Simulation summary

Task: estimate the r²SCAN+rVV10 result for gamma-CuTi.
Answer: theoretical band gap 0.0 eV

Task: estimate the HSE06 result for DyBr2Cl in C2/m (remark: 4f levels left out).
Answer: theoretical band gap 5.0 eV

Q: What does HSE06 give for monoclinic ZrRh15Co8S32 in Cm?
A: The theoretical band gap is 0.0 eV.

Task: estimate the r2SCAN result for rhombohedral Ni7BiS16 in R-3.
Answer: theoretical band gap 0.0 eV

Q: What does r2SCAN give for orthorhombic Sn4Ho3Li4 in Immm (remark: 4f levels left out)?
A: The theoretical band gap is 0.0 eV.

Task: estimate the r²SCAN+rVV10 result for Pb31OsSe32 in Fmm2.
Answer: theoretical band gap 0.0 eV

Q: What does PBE0 give for cubic TiMgF6 in Fm-3m (NM calculation)?
A: The theoretical band gap is 7.7 eV.

Q: What does HSE06 give for orthorhombic CdHgAsBr in Pmma?
A: The theoretical band gap is 2.0 eV.

Q: What does HSE06 give for hexagonal WCdN2 in P6_3mc?
A: The theoretical band gap is 0.0 eV.

Q: What does r²SCAN+rVV10 give for monoclinic LaSbO4 in P2_1/c?
A: The theoretical band gap is 3.0 eV.

Task: estimate the HSE06 result for monoclinic GdCl3 in C2/m.
Answer: theoretical band gap 5.9 eV

Task: estimate the r2SCAN result for Sm-type Gd.
Answer: theoretical band gap 0.0 eV
Measurements on Gd (phase not stated) find a band gap of 0 eV (metallic, no gap).